With r²SCAN, we obtain for In2Sc6O [Fm-3m, No. 225] a compression modulus of 82 GPa.
Calculations on RhCd8Ag16Si7O32 [P1, No. 1] with r2SCANh yield a volume per atom of 13 Å3/atom.
With r²SCAN, we obtain for FeNi4S4 [I-42m, No. 121] a shear elastic modulus of 41 GPa and an elastic modulus of 106 GPa.
Calculations on Ru8MgSr7F48 [P1, No. 1] with r²SCAN yield a compression modulus of 33 GPa.
Calculations on Be2Rh7Th3 [Cmmm, No. 65] with r²SCAN yield a calculated density of 11.78 g cm⁻³, a decomposition energy ΔE_d (compound minus competing phases) of 11 meV/atom, a cohesive energy of the solid of 6.14 eV/atom and a D(E_F) of 0.42 per eV per atom.
Calculations on Co2Pd [I4/mmm] with r²SCAN yield a maximum on-site magnetic moment of 2.06 μB, a saturation magnetisation μ_0M_s of 1.32 T, a modulus of the electron spin polarization P(E_F) of 65 % and an energy gain of the FM state over the most stable alternative spin configuration of 32 meV per magnetic atom.
Calculations on a single rhodium impurity atom in FeMn3Si4 [R3, No. 146] with r²SCAN yield a solution energy of Rh of -1.39 eV, a solution energy of Rh at the solubility limit of 0.16 eV and a relaxation volume of the Rh solute of 4.7 Å^3.
With r²SCAN, we obtain for UThC2 [R-3m, No. 166] (remark: the magnetic order is undecided) a net spin moment of 0.0 Bohr magnetons per atom.
Calculations on ScAg3Cl6 [R-3, No. 148] with DD-r2SCANH with spin-orbit coupling yield a bandgap difference (lowest direct − fundamental, DD-r2SCANH) of 0.08 eV.
Calculations on Mg15CuS16(100) surface [I4/mmm, No. 139] with r²SCAN yield a γ_surf of 0.5 J m⁻².
Calculations on an interstitial H atom in rutile tin dioxide with the study of a defect in DD-RSH-CAM (with r2SCAN's lattice and size correction) yield a DD-RSH-CAM defect formation energy of the +1 hydrogen interstitial at the valence band edge (relative to gaseous H2) of -3.11 eV.
Calculations on Zn8Cd16TeSe16S7 [Pm, No. 6] with HSEsol yield a calculated band-gap energy (incl. SOC) of 1.71 eV, a calculated density of 5.43 g cm⁻³ and a decomposition energy ΔE_d (compound minus competing phases) of 26 meV/atom.
Calculations on ScTiO [P4/nmm] with r²SCAN yield a volume per atom of 13 Å3/atom.
With r²SCAN, we obtain for Ni6MgSi4 [R-3m, No. 166] a net spin moment of 0.0 Bohr magnetons per atom.
With r²SCAN, we obtain for the (001) surface of Fe4Co [I4/mmm] a γ_surf of 2.6 J m⁻².
Calculations on Al3TaZr4(101) surface [I4/mcm, No. 140] with r²SCAN yield a vacuum work function of 3.7 eV.
Calculations on SnMgLi2S4(230) surface [Pmn21, No. 31] with r²SCAN yield a γ_surf of 0.4 J m⁻².
With r²SCAN, we obtain for Bi4Sr3 [Cmcm, No. 63] a heat of formation of -0.9 eV/atom.
Calculations on Ni4Ca2Ge3P [P4mm, No. 99] with r²SCAN yield a calculated density of 5.94 g cm⁻³, a decomposition energy ΔE_d (compound minus competing phases) of 1 meV/atom, a cohesive energy of the solid of 4.43 eV/atom and a D(E_F) of 0.57 per eV per atom.
Calculations on KAsO2NH [R-3, No. 148] with r²SCAN yield an elongation of the equilibrium morphology of 1, a flatness of the equilibrium crystal habit of 1.03, a fractional area of the dominant set of symmetry-equivalent faces on the Wulff polyhedron of 50 %, a weighted surface energy of the Wulff shape of 0.32 J m⁻², a formation energy at a particle size of 5 nm of -1.034 eV/atom and a sphericity of the Wulff shape of 0.911.
Calculations on Al7Hf [Fm-3m, No. 225] with r²SCAN yield a net spin moment of 0.0 Bohr magnetons per atom.
Calculations on CdK4P2 [R-3m, No. 166] with r²SCAN yield a net spin moment of 0.0 Bohr magnetons per atom.
Calculations on Sc2CoIr5B2 [P4/mbm] (no spin) with r²SCAN yield a volume per atom of 13 Å3/atom.
With r²SCAN, we obtain for InBiBa4O8 [Cmmm, No. 65] a calculated band gap of 1.9 eV.